{"formula": "a bilayer of GaSe-type Ga2SeTe (Se-Ga-Ga-Te from the bottom) in AbbA BaaB stacking", "case": "sites lettered from the bottom, anions in capitals", "xc": "DFT-LDA", "remark": "not checked against measurements", "interlayer gap Δz between the interfacial atomic planes [Å]": 3.231, "dipole potential step (upper vacuum relative to lower vacuum) [mV]": 594.6, "frequency of the shearing vibration between rigid layers [cm⁻¹]": 12.8, "interlayer breathing frequency ωLB in the rigid-layer model [cm⁻¹]": 24.6}
{"formula": "Ge(110), with one F on each top Ge atom", "case": "etch step (*Ge)GeF3 + Br(g) → *Ge• + GeBrF3(g) (Br• breaking the last Ge-Ge back bond; once the site has reacted with 2 F2), 1.36 nm² cell", "xc": "r2SCAN+rVV10", "remark": "this method missed its lab check on barriers; semilocal DFT tends to lower or remove radicals' barriers", "activation energy Ea, referenced to the adsorbed state [eV]": 0.27}
{"formula": "bilayer of GaSe-type Ga2SSe (Se-Ga-Ga-S from the bottom) on PtSe2 midway between AbC AccA and AbC BaaB stacking", "case": "stacking sequence read from the bottom up, capital letters denote anions, lattice-matched by strain", "xc": "optB86b-vdW", "remark": "not checked against measurements; sensitive to the choice of valence shells", "energy relative to AbC AccA stacking [meV per unit cell]": 16.18, "interlayer gap Δz between the interfacial atomic planes [Å]": 3.216}
{"formula": "HfN", "sg": "Fm3̄m", "case": "vacancy-assisted Mg migration, Hf-site substitutional–vacancy pair, vacancy also on the Hf site", "xc": "PBEsol on r2SCAN geometries", "remark": "the same calculation in r2SCAN missed its lab check", "diffusion activation energy at constant vacancy concentration [eV]": 4.52}
{"formula": "gaseous Co(CO)(NO)(py)⁻", "case": "doublet, anion of: carbonyl(nitrosyl)(pyridine)cobalt", "xc": "ωB97X-D3(BJ)", "Hirshfeld charge q(Co) [e]": 0.06, "Hirshfeld fragment charge of CO [e]": -0.18, "summed Hirshfeld atomic charges of the NO ligand [e]": -0.37, "Hirshfeld partial charge on the C5H5N ligand [e]": -0.50, "Hirshfeld spin population on the Co atom": -1.42, "integrated spin density on the CO ligand (Hirshfeld partitioning)": 0.18}
{"formula": "beta-Si3N4", "sg": "P63/m", "case": "B on Si's site next to O on N's site, on the N site with 3 Si neighbours at a mean 1.74 Å, net spin 1 μB at charge -1 and 0 μB at charge -2, in a metastable form at charge -2", "xc": "HSE06 + one-dimensional multiphonon theory", "remark": "one charge is never the lowest (negative U); the pair isn't bound at some charges; such values missed their lab check badly, and real capture can be far faster", "electron trapping cross-section at 300 K, direct multiphonon mechanism, trap charge -1 before capture [cm²]": 1.8e-19, "electron trapping cross-section at 150 K, direct multiphonon mechanism, trap charge -1 before capture [cm²]": 5e-21, "electron trapping cross-section at 450 K, direct multiphonon mechanism, trap charge -1 before capture [cm²]": 1.3e-18, "electron capture coefficient Cn at 300 K by direct multiphonon capture, initial charge state -1 [cm³/s]": 2.4e-12, "activation energy of the electron capture cross-section near 300 K, charge state -1 [eV]": 0.14}
{"formula": "gas-phase proton-transfer reaction WBr₅ + CH₃CH₂OH → W(CH₃CH₂O)Br₄ + HBr", "xc": "PBE0-D3(BJ)//ωB97X-D3(BJ)", "remark": "the same calculation in ωB97M-V missed its lab check on transition metals' reaction enthalpies; strong spin-orbit coupling is left out", "298 K reaction enthalpy [kJ mol⁻¹]": -43.4}
{"formula": "bixbyite In₂O₃", "sg": "Ia3̄", "case": "substitutional vanadium on the In site, charge +1, spin 1/2, on the In site with 6 O at a mean 2.19 Å, about C2 symmetry, nucleus: In with 6 O at 2.11 to 2.38 Å, 3.39 Å from the atom with the most spin, mean of 2 alike", "xc": "r2SCAN on HSE06 geometries", "indium-115 quadrupole coupling constant eQV_zz/h [MHz]": -104, "net unpaired spin inside the atomic Voronoi polyhedron [electrons]": 0.001}
{"formula": "Ge(OH)₃-OSiH₃ + HF₂⁻ reaction (aqueous, Ge-O cleavage, SiGe oxide cluster model)", "case": "1 M etchant, 2 more waters treated explicitly, associative channel", "xc": "ωB97M-V/C-PCM//B3LYP-D4", "remark": "this method missed its lab check", "Gibbs free energy of the reactant complex relative to the separated reactants at 25 °C [kJ mol⁻¹]": 0.0, "ΔG of TS1 for Ge-F bond formation at 25 °C with respect to the separate reactants [kJ mol⁻¹]": 15.6, "Gibbs free energy change for forming the intermediate adduct from the separated reactants at 25 °C [kJ mol⁻¹]": -2.6, "ΔG(separated reactants → TS2) for Ge–O bond cleavage with transfer of hydrogen at 25 °C [kJ mol⁻¹]": 31.5, "G(product complex) − G(separated reactants) at 25 °C [kJ mol⁻¹]": -12.6}
{"formula": "RuSi", "sg": "Pm-3m", "case": "dissolved Fe, rich limits set by the pure elements or spontaneous vacancies, ignoring other compounds", "xc": "optB86b-vdW on r2SCAN geometries", "remark": "not checked against measurements", "equilibrium Ea for interstitial diffusion from the ground-state site, Ru-rich [eV]": 5.63, "equilibrium Ea for interstitial diffusion from the ground-state site, Si-rich [eV]": 6.23}
{"formula": "bare AlN(10-10)", "case": "surface Al atom (bonded to 3 N, and to O of the adsorbate; level with the adsorbate-free surface's top heavy atom) beside intact adsorbed N2O, coverage 1.08 per nm²", "xc": "HSE06 ΔSCF on r2SCAN+rVV10 geometries", "remark": "its lab check passed, but had no case like this; its calibration, in a metal, may not carry over", "EB(Al 2p3/2) (adsorbate-free surface E_vac = 0, calibrated to one experimental line) [eV]": 78.17}
{"formula": "HO₂⁻ attack on the Ta-N bond of TaO(OH)₂-NHTaO(OH)₂ in water, with the O-O bond of HO₂⁻ kept intact (cluster model of an oxidised Ta nitride surface)", "case": "3 additional explicit waters, etchant concentration 1 mol/L, via initial coordination of the entering group to the metal", "xc": "ωB97M-V/SMD//B3LYP-D4", "remark": "this method missed its lab check; includes the metal's uptake of water; the metal may hold too few waters; forms with a further bridge, which can be much lower, were left out", "fourth transition-state free energy with respect to infinitely separated reactants (tantalum–nitrogen bond cleavage, 25 °C) [kJ mol⁻¹]": -145.3, "G(product complex) − G(separated reactants) at 25 °C [kJ mol⁻¹]": -207.8}
{"formula": "rhombohedral LaAlO3", "sg": "R-3c", "case": "N on O's site next to Si on Al's site, in its lowest form at each charge", "xc": "r2SCAN meta-GGA", "remark": "rough, as the host's stress is far from linear; the supercell may bias an open shell's anisotropy; not checked against measurements", "lowest eigenvalue of the elastic dipole tensor in charge state +1, with the Fermi level at the VBM (positive for lattice expansion) [eV]": -6.1, "middle principal elastic dipole moment at charge +1, Fermi level at VBM (sign convention: positive expands the crystal) [eV]": -2.3, "largest eigenvalue of the defect force-dipole tensor at charge +1, with the Fermi level at the valence band edge (positive when the defect expands the lattice) [eV]": -0.3}
{"formula": "low-cristobalite SiO₂(101) covered with OCH₃ at an areal density of 4.9 nm⁻²", "case": "C atom (in CH3; bonded to 3 H, and to C of the surface) of reacted AlMe3 (split into C2H6Al (on O) and C2H6 (with CH3 from the slab, with no bond to the surface)), surface concentration Γ = 0.61 nm⁻²", "xc": "r2SCAN on r2SCAN+rVV10 geometries", "remark": "other products may be lower", "Q_Bader of C (ground state) [e]": -0.03, "atoms-in-molecules (AIM) charge on C with the core vacancy present and its charge counted [e]": -1.12, "core-hole-induced increase in the adsorbate's Bader electron count (overestimates CT)": 0.63}
{"formula": "amorphous indium gallium zinc oxide with an atomic ratio of In:Ga:Zn = 10:1:1", "case": "hydroxyl's O at interstitial H (charge +1)", "xc": "HSE06 ΔSCF on r2SCAN geometries", "remark": "a learned potential made the glass; without the cell's charged background, about 0.2 eV higher per unit of positive charge; some sites aren't minima in HSE06; some sites include a lasting rearrangement of the glass", "mean O 1s core-level binding-energy shift over 28 sites (relative to the O mean in the defect-free film) [eV]": 1.55, "O 1s core-level binding energy shift relative to the O average in the defect-free film (minimum over 28 sites) [eV]": 0.79, "O 1s chemical shift with respect to the average O 1s binding energy in the defect-free film, highest of 28 sites [eV]": 2.35, "O 1s core-level shift (CLS) averaged over the 6 sites with 2 In as bonded neighbours and referenced to the mean O binding energy in the defect-free film [eV]": 1.47, "mean O 1s binding-energy shift of the 7 sites coordinated by 2 In and 1 Zn, referenced to the mean for O in the defect-free film [eV]": 1.61, "O 1s core-level shift (CLS) averaged over the 13 sites with 3 In as bonded neighbours and referenced to the mean O binding energy in the defect-free film [eV]": 1.62}
{"formula": "free-standing wurtzite (P6_3mc) AlN(101̄0) slab with 6 cation layers", "case": "3×2 cell with bare faces: 1 In substituted for Al, 92 Å² cell, dopant layer = 2nd cation layer from the surface", "xc": "r2SCAN+rVV10", "remark": "not checked against measurements", "solution energy (taking up wurtzite InN and giving off wurtzite AlN) [eV per In]": 0.482, "doping-induced change in the vacuum level difference (dopant-side surface minus opposite surface) [eV]": -0.08}
{"formula": "fluorine in-diffusion at Rh(100)", "case": "most weakly bound F adatom at a coverage of 10.4 atoms/nm² (6 per cell), the rest remaining adsorbed, from its most stable surface site to its most stable subsurface site within 2.15 Å of the surface", "xc": "r2SCAN+rVV10 on rescaled rev-vdW-DF2 geometries", "remark": "not checked against measurements; the saddle leads to a state with another adatom moved", "energy barrier for the entire pathway, neglecting zero-point vibrational energy [eV]": 2.54}
{"formula": "third transition state in the aqueous cleavage of the Si-O bond of Si(OSiH₃)F₂-OSiH₃ (a cluster model of SiO₂) by acid hydrolysis with H₃O⁺", "case": "2 further explicit waters, etchant at 1 mol/L, associative path; at this point: Si-O breaks and H transfer", "xc": "B3LYP-D4/C-PCM", "Si–O distance to the leaving group [Å]": 2.255, "imaginary frequency (absolute value) [cm⁻¹]": 149}
{"formula": "TiN(100) (clean surface)", "case": "surface Ti atom (bonded to 5 N, and to C of the adsorbate; 0.1 Å above the adsorbate-free surface's top heavy atom; one of 2 alike) beside the adsorbed product of the step InMe2* → InMe* + Me* (earlier: InMe3 dissociates at its bond to Me), surface concentration Γ = 0.86 nm⁻²", "xc": "PBEsol ΔSCF on r2SCAN+rVV10 geometries", "remark": "its lab check passed, but had no case like this; the program warned about the relaxation's electronic state; the product may have lower forms", "binding energy offset of the titanium 2p3/2 photoemission peak from the substrate's own peak [eV]": 0.29}
{"formula": "bare (0001) surface of α-Al₂O₃", "case": "surface Al atom (bonded to 3 O, and to Cl of the adsorbate; 0.3 Å above the adsorbate-free surface's top heavy atom; one of 3 alike) beside intact adsorbed NbCl5, surface concentration Γ = 0.73 nm⁻²", "xc": "HSE06 ΔSCF on r2SCAN+rVV10 geometries", "remark": "its lab check passed, but had no case like this; its calibration, in a metal, may not carry over; at best metastable, as a reacted form is lower", "EB(Al 2p3/2) (adsorbate-free surface E_vac = 0, calibrated to one experimental line) [eV]": 78.84}
{"formula": "reaction Ir(MeCp)(chd)* → Ir(chd)* + (MeCp)* on Ir(111) precovered with 5.6 CO per nm²", "case": "1.61 nm² cell, chd: 1,3-cyclohexadiene", "xc": "rev-vdW-DF2", "remark": "this method puts whole depositions too far uphill; includes a transfer of charge that depends on the cell, and is probably overstated", "surface reaction energy ΔE, each adsorbate in its own cell [eV]": -2.68}
{"formula": "amorphous InGaZnO4 (cooled at 3 K/ps)", "case": "O atom (bonded to 1 In, 1 Ga and 1 Zn; 2.02 Å from the defect) at interstitial H (charge +1; as a hydroxyl; nearest metals Ga at 2.4 Å, Zn at 2.5 Å, In at 2.6 Å, In at 3.1 Å and Zn at 3.1 Å)", "xc": "LAK on r2SCAN geometries", "remark": "such values missed their lab check; a learned potential made the glass", "NQCC C_Q for ¹⁷O [MHz]": 4.77}
{"formula": "fourth transition state for breaking the Si-O bond of SiF₃-OSi(OH)₃ by OH⁻ in water, with SiF₃-OSi(OH)₃ as a cluster model of SiO₂", "case": "6 further explicit waters, etchant at 1 mol/L, associative path; at this point: 2 H transfers", "xc": "B3LYP-D4/C-PCM", "Si–O distance to the leaving group [Å]": 1.727, "imaginary frequency (absolute value) [cm⁻¹]": 747}
{"formula": "gaseous SF4Cl", "case": "name: chlorotetrafluorosulfur", "xc": "G0W0@ωB97X-D3(BJ)//ωB97X-D3(BJ)", "remark": "not checked against measurements", "IE of occupied level 13, numbered from the top with degenerate levels merged [eV]": 21.2, "IE of occupied level 14, numbered from the top with degenerate levels merged [eV]": 25.0, "IE of occupied level 15, numbered from the top with degenerate levels merged [eV]": 27.0, "IE of occupied level 16, numbered from the top with degenerate levels merged [eV]": 38.1, "IE of occupied level 17, numbered from the top with degenerate levels merged [eV]": 39.1}
{"formula": "amorphous In-Ga-Zn oxide (In:Ga:Zn = 2:1:3)", "case": "In atom (with a share of the trapped electrons; neighbours O at 2.10, 2.15, 2.22 and 2.37 Å; nearest metal Zn at 2.77 Å; 1.71 Å from the defect) at an O vacancy (charge 0; the missing O was bonded to 2 In, 1 Ga and 1 Zn; nearest metals In at 1.7 Å, Zn at 1.9 Å, Ga at 2.1 Å, In at 2.7 Å and Zn at 3.7 Å)", "xc": "HSE06 on r2SCAN geometries", "remark": "such values missed their lab check, which had only other elements; a learned potential made the glass", "indium-115 quadrupolar coupling C_Q [MHz]": -206, "quadrupole asymmetry parameter η": 0.72}
{"formula": "hydroxylated (001) surface of monoclinic HfO₂ with 7.6 bridging OH groups per nm²", "case": "band of the Hf-Cl stretch of Cl bonded to Hf (one mode per cell) at the reacting site after the step O-H* + O-HfCl3* → (O)2HfCl2* + HCl (earlier: HfCl4 binds at O-H and loses Cl as HCl; one surface proton had also moved), cell area 1.1 nm²", "xc": "r2SCAN+rVV10", "remark": "the product may have lower forms", "mean bond distance of the stretching bonds [Å]": 2.359, "bond-parallel Cartesian force constant k∥ between the two bonded atoms [eV/Å²]": 13.2}
{"formula": "transition state for the gas-phase protolysis reaction GeCl₄ + (CH₃)₃CNH₂ → GeCl₃NHC(CH₃)₃ + HCl", "case": "S = 0 pathway", "xc": "ωB97X-D3(BJ)", "imaginary frequency ν‡ (absolute value) [cm⁻¹]": 115, "Hirshfeld fragment charge (first reactant) [e]": -0.31}
{"formula": "NbN", "sg": "P6̄m2", "case": "substitutional Ga on the Nb site", "xc": "optB86b-vdW on r2SCAN geometries", "remark": "not checked against measurements", "solution energy of Ga relative to bulk Ga and bulk Nb [eV]": 4.08}
{"formula": "ordered Hf₀.₅Zr₀.₅O₂", "sg": "Pc", "case": "pair made of substitutional N on the O site and substitutional Ti on the Hf site, atomically ordered alloy, global-minimum geometry for each charge state q", "xc": "HSE06 hybrid DFT", "remark": "not checked against measurements", "relaxation volume at charge +1, Fermi level at the top of the valence band [Å³]": -1.1, "relaxation volume (charge state +1, electron reservoir at the CBM) [Å³]": 0.7, "gradient of formation energy against tensile biaxial strain, (001) plane, charge +1, p-type limit (EF at VBM) [meV/%]": 58, "first derivative of the defect formation energy with respect to tensile strain, [100] uniaxial stress, q = +1, Fermi level pinned at the top of the valence band [meV/%]": 43}
{"formula": "the gas-phase silylation RhCl3 + SiHCl3 → Rh(SiCl3)Cl2 + HCl", "xc": "ωB97X-D3(BJ)", "remark": "a ground state's spin is unsure", "Rh–Si internuclear separation for the new bond in the first-listed product [Å]": 2.22, "MBO(Rh–Si) for the new bond in the first product": 1.08, "Rh Hirshfeld charge (first product) [e]": 0.35}
{"formula": "GaN (P63mc) with B on 6.25% of the Ga sites (2.7×10²¹ cm⁻³)", "case": "periodic array of neutral dopants, at the undoped r2SCAN lattice, no spin-orbit coupling", "xc": "TASK on r2SCAN geometries", "remark": "not checked against measurements", "no. of free carriers per dopant (host conduction or valence band)": 0.00}
{"formula": "a shorted capacitor of polar (Pca21) Hf0.5Zr0.5O2 (001) between N-ended TiN(111) electrodes", "case": "8 cation planes thick, ordered alloy, rock-salt TiN strained to fit the film, abrupt single-domain model, polarization counted from cubic fluorite, with 1 O removed for each outermost cation at its top interface, polarized away from the top interface", "xc": "r2SCAN+rVV10", "remark": "not checked against measurements", "P⊥ (E = 0, mid-film structure, vs. cubic fluorite) [μC/cm²]": 73.1, "electric displacement D at the film center [μC/cm²]": 78.9, "out-of-plane lattice strain in the center of the film relative to bulk under the same in-plane strain [%]": -1.0, "average out-of-plane polar cation–anion displacement in the bulk [Å]": 0.29}